{"formula": "BaSnZr2O6", "sg": "Pmm2", "case": "-0.5% biaxial strain in the (001) plane", "xc": "PBEsol", "electron band mass [mₑ]": 0.78}
{"formula": "Sn3PtS7Se", "sg": "R3m", "case": "+0.5% uniaxial strain along [0001]", "xc": "PBEsol", "remark": "doubtful", "electron band mass [mₑ]": 0.50}
{"formula": "GeC₂O₆", "sg": "C2", "xc": "PBE", "electron band mass [mₑ]": 0.77}
{"formula": "Th2N2Se", "sg": "I4/mmm", "xc": "PBEsol", "remark": "doubtful", "electron band mass [mₑ]": 0.33}